Computed values

With r2SCAN ΔSCF on r2SCAN+rVV10 geometries, we obtain for a surface Mo atom (bonded to 10 Mo, and to As of the adsorbate; level with the adsorbate-free surface's top heavy atom; one of 2 alike) beside reacted AsH3 (split into As (on Mo) and 3 × H (on Mo)) on clean Mo(110) surface (adsorption density 0.89 nm⁻²) (remark: its lab check passed, but had no case like this; other products may be lower) a Mo 3d5/2 core-electron binding energy (CEBE) from EF on a scale anchored to one measured line of 227.75 eV, a Mo 3d5/2 core-level shift with respect to the substrate line of -0.15 eV, an initial-state part of BE(Mo 3d5/2) − BE(substrate Mo 3d5/2) of -0.09 eV and a final-state contribution to the Mo 3d5/2 core-level shift relative to the substrate peak of -0.06 eV.